DFT results

- V2O5 (Cmmm): DFT (PBE) average DOS within approximately ±0.2 eV of the Fermi level 0.186 states/eV per atom
- CoRuMoNb (Pmmm, #47), -1% isotropic strain within the (100) plane: DFT-LDA average DOS within approximately ±0.2 eV of the Fermi level 1.058 states/eV per atom, average v$_F$ 4.638 10⁵ m/s, E$_{strain}$ 2.404 meV per atom, mean in-plane normal stress in the tension-positive convention -2.858 GPa
- Al$_3$B$_5$C (Amm2, #38), -1.5% isotropic strain within the (001) plane: DFT-LDA average DOS within approximately ±0.2 eV of the Fermi level 0.167 states/eV per atom
- ordered AgAsS$_{1.5}$Te$_{1.5}$ (Cm, #8), +0.5% isotropic strain within the (001) plane: DFT (PBEsol) average DOS within approximately ±0.2 eV of the Fermi level 0.347 states/eV per atom
- dhcp Co (P6$_3$/mmc, #194): r2SCAN meta-GGA average DOS within approximately ±0.2 eV of the Fermi level 0.701 states/eV per atom, average v$_F$ 4.031 10⁵ m/s, near-E$_F$ spin polarization -64.73 %, largest atomic spin magnetic moment 1.852 Bohr magnetons; vs measured: Co (phase not stated): ordered moment 1.71 μB (for Co, spin moment, 3d plus 4s, neutron diffraction)
- MnP-type PtGe, +1.6% equibiaxial strain in (001), other strain components zero: DFT (PBEsol) average DOS within approximately ±0.2 eV of the Fermi level 0.250 states/eV per atom, E$_{strain}$ 8.972 meV per atom, mean in-plane normal stress in the tension-positive convention 5.541 GPa
- Ta6AuAg (Pm-3): DFT (PBEsol) average DOS within approximately ±0.2 eV of the Fermi level 1.386 states/eV per atom
- layered perovskite Sr2MoO4 (I4/mmm), -3% biaxial strain in the (001) plane: vdW-DF average DOS within approximately ±0.2 eV of the Fermi level 0.248 states/eV per atom